Calculated properties

titanium disulphide (space group Pca21), (1 0 0) face, d_slab = 12.2 Å by DFT (PBE) => mean distance to the nearest neighbour 2.337 Å, distance between the film's outermost nuclei 11.20 Å, shortest distance between two atoms 2.203 Å
VPtSi, (110)-oriented slab, ca. 8 Å thick, in the ordered crystal's own setting, outermost Si sites occupied by Nb by DFT (PBEsol) => mean distance to the nearest neighbour 2.485 Å, height between the outermost atoms 6.752 Å, distance from a replaced site to the nearest atom of the rest of the film 2.602 Å
Cd2ZnS2Se (space group Cm), (0 1 0) face, d_slab = 4.0 Å by DFT-LDA => mean distance to the nearest neighbour 2.310 Å, distance between the film's outermost nuclei 2.666 Å, shortest distance between two atoms 2.206 Å
AuInTe2 (space group P3m1), (11-20) surface, 6.8 Å film by DFT (PBEsol) => mean distance to the nearest neighbour 2.738 Å, distance between the film's outermost nuclei 5.182 Å, shortest distance between two atoms 2.660 Å
TiVN2 (space group P4/mmm), (1 1 0) face, d_slab = 6.2 Å by DFT (PBEsol) => mean distance to the nearest neighbour 2.002 Å, distance between the film's outermost nuclei 4.305 Å, shortest distance between two atoms 1.893 Å
YN, (001) film, about 12 Å thick, with Sc for the outermost Y by DFT-LDA => mean distance to the nearest neighbour 2.224 Å, height between the outermost atoms 9.277 Å, distance from a replaced site to the nearest atom of the rest of the film 2.135 Å
orthorhombic nickel monogermanide (space group Pnma), (1 0 0) face, d_slab = 5.2 Å by DFT-LDA => mean distance to the nearest neighbour 2.301 Å, distance between the film's outermost nuclei 4.632 Å, shortest distance between two atoms 2.265 Å
CrB-type vanadium monoboride (space group Cmcm), (0 0 1) face, d_slab = 7.4 Å by DFT (PBE) => mean distance to the nearest neighbour 1.972 Å, distance between the film's outermost nuclei 5.834 Å, shortest distance between two atoms 1.740 Å